Calculated properties

crystal & symmetry & case & theory & result \\
\hline
Ti2V2O7 & P-1 & - & r2SCAN+U & B$_0$ 204 GPa \\
Th2Pd & I4/mcm & - & DFT (r2SCAN) & net magnetization 0.00 μB/atom \\
(C$_2$H$_7$ON$_4$)(C$_2$N$_3$) & C2/c & - & r2SCAN+rVV10 & shear modulus G 8 GPa; modulus of elasticity in tension 22 GPa \\
ScIn3S6 & I41/amd & temperature: 300 & Boltzmann equation in r2SCAN & average lattice thermal conductivity at 300 K from the Boltzmann transport equation with r2SCAN 2.25 W/m-K; minimum over directions of the r2SCAN lattice thermal conductivity (LTC) at 300 K 2.25 W/m-K; r2SCAN Boltzmann-transport lattice thermal conductivity anisotropy (highest/lowest direction) at 300 K 1.00; average frequency-normalised phonon linewidth at 300 K (Boltzmann transport, r2SCAN) 2.69 %; relative coherence contribution to the lattice thermal conductivity at 300 K (BTE, r2SCAN) 13.21 % \\